1. amorphous InGaZnO4 (cooled at 3 K/ps), O atom (bonded to 2 Ga and 1 Zn; 3.12 Å from the defect) at an O vacancy (charge 0; the missing O was bonded to 3 In and 1 Zn; nearest metals Zn at 1.7 Å, In at 1.8 Å, In at 2.6 Å, In at 3.1 Å and In at 3.3 Å): HSE06 on r2SCAN geometries (remark: such values missed their lab check; a learned potential made the glass) ¹⁷O QCC (C_Q) 3.08 MHz
2. amorphous In-Ga-Zn oxide (In:Ga:Zn = 4:2:3), O atom (bonded to 2 In and 2 Zn; 3.70 Å from the defect) at interstitial H (charge -1; as H on metal; nearest metals In at 1.9 Å, In at 1.9 Å, Zn at 3.5 Å, Zn at 3.5 Å and In at 3.6 Å): LAK on r2SCAN geometries (remark: such values missed their lab check; a learned potential made the glass; usually not the lowest form at this charge; includes a lasting rearrangement of the glass) ¹⁷O QCC (C_Q) 2.74 MHz
3. non-crystalline In–Ga–Zn oxide with [In]:[Ga]:[Zn] = 2:1:1, O atom (bonded to 1 In, 1 Ga and 2 Zn; 3.24 Å from the defect) at interstitial H (charge -1; as a hydroxyl; nearest metals Zn at 2.5 Å, Zn at 2.6 Å, In at 2.6 Å, In at 2.8 Å and Ga at 2.8 Å): DFT (r2SCAN) (remark: such values missed their lab check; a learned potential made the glass; metals trap two of the electrons, and in HSE06 such forms are almost never as stable as charge +1; includes a lasting rearrangement of the glass) ¹⁷O QCC (C_Q) -2.35 MHz, asymmetry parameter η of the electric field gradient tensor 0.78
4. non-crystalline In–Ga–Zn oxide with [In]:[Ga]:[Zn] = 2:2:1, O atom (bonded to 2 In, 1 Ga and 1 Zn; 3.80 Å from the defect) at interstitial H (charge -1; as a hydroxyl; nearest metals Zn at 2.6 Å, In at 2.7 Å, In at 2.8 Å, In at 3.0 Å and Ga at 3.2 Å): LAK on r2SCAN geometries (remark: such values missed their lab check; a learned potential made the glass; metals trap two of the electrons, and in HSE06 such forms are almost never as stable as charge +1; includes a lasting rearrangement of the glass) ¹⁷O QCC (C_Q) 2.23 MHz
5. non-crystalline In–Ga–Zn oxide with [In]:[Ga]:[Zn] = 1:1:2, O atom (bonded to 3 In and 1 Ga; 2.74 Å from the defect) at an O vacancy holding two H (charge 0; as two H on metals; the missing O was bonded to 3 In and 1 Zn; nearest metals In at 2.1 Å, Zn at 2.3 Å, In at 2.5 Å, In at 2.6 Å and Zn at 3.4 Å): LAK on r2SCAN geometries (remark: such values missed their lab check; a learned potential made the glass; includes a lasting rearrangement of the glass) ¹⁷O QCC (C_Q) 2.28 MHz
6. amorphous indium-zinc oxide (1:5 In:Zn), O atom (bonded to 5 Zn; to 1 In and 3 Zn without the defect; 3.52 Å from the defect) at interstitial H (charge +1; as a hydroxyl; nearest metals Zn at 2.4 Å, Zn at 2.4 Å, Zn at 2.4 Å, Zn at 2.5 Å and Zn at 2.5 Å): LAK on r2SCAN geometries (remark: such values missed their lab check; a learned potential made the glass) ¹⁷O QCC (C_Q) -1.52 MHz
7. non-crystalline In–Ga–Zn oxide with [In]:[Ga]:[Zn] = 3:1:1, O atom (bonded to 2 In and 1 Ga; 3.27 Å from the defect) at an O vacancy (charge 0; the missing O was bonded to 3 In and 1 Ga; nearest metals In at 1.7 Å, Ga at 1.7 Å, In at 2.6 Å, In at 2.8 Å and In at 3.5 Å): HSE06 on r2SCAN geometries (remark: such values missed their lab check; a learned potential made the glass) ¹⁷O QCC (C_Q) 5.92 MHz
8. amorphous In-Ga oxide (In:Ga = 2:1), O atom (bonded to 3 In and 1 Ga; 2.72 Å from the defect) at an O vacancy holding two H (charge 0; as two H on metals; the missing O was bonded to 4 In; nearest metals In at 2.1 Å, In at 2.2 Å, In at 2.6 Å, In at 2.6 Å and In at 3.5 Å): LAK on r2SCAN geometries (remark: such values missed their lab check; a learned potential made the glass) ¹⁷O QCC (C_Q) -1.94 MHz
9. amorphous gallium-zinc oxide (1:5 Ga:Zn), O atom (bonded to 1 Ga and 3 Zn; 2.97 Å from the defect) at an O vacancy (charge 0; the missing O was bonded to 4 Zn; nearest metals Zn at 1.5 Å, Zn at 1.7 Å, Zn at 2.0 Å, Zn at 2.1 Å and Zn at 2.8 Å): LAK on r2SCAN geometries (remark: such values missed their lab check; a learned potential made the glass; the sign means little, as η is near 1) ¹⁷O QCC (C_Q) -2.87 MHz
10. non-crystalline In–Ga–Zn oxide with [In]:[Ga]:[Zn] = 1:2:1, O atom (bonded to 2 Ga and 1 Zn; 2.93 Å from the defect) at interstitial H (charge -1; as H on metal; nearest metals Ga at 1.5 Å, Ga at 2.7 Å, In at 2.8 Å, Ga at 3.0 Å and Ga at 3.0 Å): HSE06 on r2SCAN geometries (remark: such values missed their lab check; a learned potential made the glass; usually not the lowest form at this charge; includes a lasting rearrangement of the glass) ¹⁷O QCC (C_Q) 5.43 MHz
11. amorphous indium-gallium oxide (1:1 In:Ga), O atom (of a hydroxyl; neighbours In at 2.23 Å (which has 5 O), In at 2.27 Å (6 O), In at 2.43 Å (6 O); H at 0.980 Å; 0.98 Å from the defect) at an O vacancy holding two H (charge +2; as one H on metal and a hydroxyl; the missing O was bonded to 2 In and 1 Ga; nearest metals Ga at 1.9 Å, In at 2.3 Å, In at 2.3 Å, Ga at 3.6 Å and In at 3.7 Å): LAK on r2SCAN geometries (remark: such values missed their lab check; a learned potential made the glass) ¹⁷O QCC (C_Q) -5.42 MHz, asymmetry parameter η of the electric field gradient tensor 0.68
12. non-crystalline In–Ga–Zn oxide with [In]:[Ga]:[Zn] = 1:3:6, O atom (bonded to 1 In, 1 Ga and 1 Zn; to 1 In, 1 Ga and 2 Zn without the defect; 3.04 Å from the defect) at an O vacancy holding two H (charge +2; as one H on metal and a hydroxyl; the missing O was bonded to 1 In, 1 Ga and 1 Zn; nearest metals Ga at 2.1 Å, Zn at 2.5 Å, In at 2.7 Å, Zn at 3.3 Å and Ga at 3.5 Å): LAK on r2SCAN geometries (remark: such values missed their lab check; a learned potential made the glass) ¹⁷O QCC (C_Q) 4.12 MHz